First-principles data

crystal, symmetry, case, observed, functional, remark, result
Zn3CdHg2S6, "P1, triclinic", -, -, vdW-DF3-opt1, doubtful: it includes the strain energy of another functional's geometry, alloy formation enthalpy from the Cmc21 parent compounds Cd2HgS3 and Zn2HgS3 4.042 meV per atom
Sr2LaMn2O7, I4mm, -, -, r2SCAN, -, a 3.861 Å; length of lattice vector c 20.03 Å
Ti13Co2, "P-1, triclinic", "neutral titanium on the cobalt site, 30-site supercell", -, r2SCAN, -, density of states within about 0.4 eV of the Fermi energy 1.131 states/eV per atom
Y3GaSi3, "Imm2, orthorhombic", "neutral vacant silicon site (9-fold site), 35-site supercell", -, r2SCAN+SOC, -, density of states within about 0.4 eV of the Fermi energy 0.499 states/eV per atom
Cu3Au-type PdCu3, -, "copper-site niobium, 1/24 substitution", -, r2SCAN+D3(BJ)-ATM, -, energy of substitution -0.01 eV
Ti4InSiC2, "P-6m2, hexagonal", "carbon-site germanium, 1/8 substitution", -, r2SCAN+SOC, -, density of states within about 0.4 eV of the Fermi energy 0.413 states/eV per atom
(11-20) ordered In0.2Al0.8As0.2Sb0.8 surface, "R3m, rhombohedral", film thickness 8.7 Å, -, r2SCAN+D3(BJ)-ATM, -, "theoretical direct gap E_g,dir 1.499 eV"
Sc4CNSe2, "P2/m, monoclinic", "scandium-site vanadium (next to 2 C and 1 N), 1/16 substitution", -, HSE06, -, energy of substitution 1.23 eV
ZrSnSe4, "Cmc2_1, orthorhombic", -, -, MS-PBEl, doubtful: it includes the strain energy of another functional's geometry, ΔE_f -0.83 eV per atom
Mg2La3Ag, "C2/m, monoclinic", "lanthanum-site hafnium (next to 4 Ag, 6 La and 4 Mg), 1/12 substitution", -, AM05, -, density of states within about 0.4 eV of the Fermi energy 1.089 states/eV per atom
Ba2AgO4, "I4/mmm, tetragonal", -, -, r2SCAN, -, mean atomic volume 16.2 Å3/atom
ordered Cs0.5K0.25Rb0.25InO, "P1, triclinic", -, -, LDA, -, mean atomic volume 24.1 Å3/atom
ScAl4N5, Cm, "Si substituting for N (site 4 of 5), 1 in 15", -, r2SCAN, -, net spin magnetic moment per cell 1 μB; highest spin moment of any atom 0.273 μB
Mg5Rh4Pd, P4/mmm, "(110) surface, 8.8 Å film", -, r2SCAN, doubtful, density of states within about 0.2 eV of the Fermi energy 0.503 states/eV per atom
CaZrIr4Si4, "P4/mmm, tetragonal", "iridium-site palladium, 1/12 substitution", -, r2SCAN, -, "a 4.017 Å; length of lattice vector c 9.949 Å; doped-site bond distance d_avg, averaged over the 4 nearest neighbours 2.432 Å; change in average atomic volume 0.183 %"
V2Se, P4/nmm, "Te substituting for Se, 1 in 8", -, HSE06+D3(BJ), -, density of states within about 0.4 eV of the Fermi energy 0.568 states/eV per atom
Y5AuTe4, I4/m, "(001) surface, 6.1 Å film", -, r2SCAN+SOC, doubtful: it includes the strain energy of another functional's geometry, surface energy σ 0.54 J/m²
Rb3K2CuAsP, R3m, -, -, PBEsol, -, mean atomic volume 31.0 Å3/atom
GaAlSSe2, "Cc, monoclinic", -, -, PET-OMAD-S (machine-learned potential), -, bulk modulus K 30 GPa
SnPtS3Se, "C2/m, monoclinic", -, -, HSE06, -, theoretical largest energy gap near the Fermi level 1.569 eV; theoretical energy gap between occupied and unoccupied states 1.569 eV
AcTlI, -, "neutral Tl-on-I antisite in a sheet, 24-atom cell, from the pure elements", -, HSE06, -, defect formation enthalpy ΔH_f 4.00 eV
(100) SrPt2SnAs surface, "P2_1/m, monoclinic", film thickness 9.1 Å, -, HSE06, -, density of states within about 0.2 eV of the Fermi energy 0.402 states/eV per atom
WC-type NbN, -, "niobium-site molybdenum, 5.56% Mo doping", -, r2SCAN, -, density of states within about 0.4 eV of the Fermi energy 0.085 states/eV per atom
SnHgSe2, "R3m, rhombohedral", -, -, GLLB-SC, doubtful, electron effective mass m* 0.33 mₑ
(10-11) SrTiO3 surface, "R-3, rhombohedral", film thickness 17.8 Å, "SrTiO3 (perovskite): band gap 3.2 eV (n-type anode, band-gap light photon energy)", HSE06, -, theoretical electronic band gap 4.57 eV
CaMg2CdTe2Se2, "I4/mmm, tetragonal", -, -, PBEsol, doubtful: the cell and its end members may not have kept one structure, alloy formation enthalpy from the I4/mmm parent compounds CaMg2CdSe4 and CaMg2CdTe4 26.31 meV per atom
(11-20) LiBa2AgP2 surface, "P-6m2, hexagonal", film thickness 4.4 Å, -, N12, -, IP 2.27 eV
TiAuAl, P-6m2, -, -, PET-OMat-S (machine-learned potential), -, bulk modulus K 123 GPa
NpO2, "Fm-3m, cubic", -, -, PBEsol+U, -, highest spin moment of any atom 2.658 μB
HfTeSe4, C2/m, "sheet, 3 layers", -, LDA (VWN), -, "theoretical direct gap E_g,dir 0.738 eV"
LaZrNi2Ge2, "P-3m1, trigonal", -, -, r2SCAN, -, a 4.188 Å; length of lattice vector c 7.260 Å
(010) Sc2Fe2CSn2 surface, "C2/m, monoclinic", film thickness 5.1 Å, -, PBEsol, -, magnetization M 0.33 μB per atom